First-principles data

We ran PBEsol on HSE06 bands with spin–orbit coupling on ScGaAlN3 [I4mm] (-0.8% uniaxial strain along [001]) and found that its directionally averaged electron mobility at 300 K is 182.4 cm2/V·s, its electron mobility μ$_e$ in the loading direction at T = 300 K is 1.817 cm2/V·s, its mean electron mobility transverse to the applied stress at 300 K is 272.7 cm2/V·s, its direction-averaged hole drift mobility at 300 K is 136.0 cm2/V·s, its hole mobility parallel to the applied stress at 300 K is 75.41 cm2/V·s and its average hole mobility perpendicular to the stress at 300 K is 166.2 cm2/V·s.